Computed values

r2SCAN meta-GGA gives Sr₄Sb₃AsH₄ (Cm) a mean nearest-neighbor distance d_NN(As) of 1.546 Å and a mean nearest-neighbor distance d_NN(Sb) of 1.750 Å.